Calculated properties

Crystal, Symmetry, Functional, net spin moment [μB per atom], experiment
RbBe2PuF8, "R32, rhombohedral", r2SCAN, 0.4, -
FePd6Ag3, "P2_1/m, monoclinic", r2SCAN, 0.5, -
ZrCoRuAl, "F-43m, cubic", r2SCAN, 0.0, -
Sc2TiAlO, "P4/mmm, tetragonal", r2SCAN, 0.0, -
L21 Au2MnAl, -, r2SCAN, 1.0, saturation moment per atom = 1.05 μB (L2_1)
Ca3MnO4, Pmmm, r2SCAN+U, 0.0, -
Rb3K3NiBr8, "R-3m, rhombohedral", r2SCAN+U+rVV10, 0.1, -
Y5Fe2Ag, I4/mcm, r2SCAN, 0.0, -